Calculated properties

Si in place of one Mo atom 3.1 Å below the Si-terminated tetragonal MoSi2(112) surface
functional: rev-vdW-DF2
remark: this method missed its lab check on pure metals
substitution energy of Si for Mo relative to bulk Si and bulk Mo: 3.33 eV
ΔE_seg (this site minus the equivalent site at 5.0 Å depth): -0.70 eV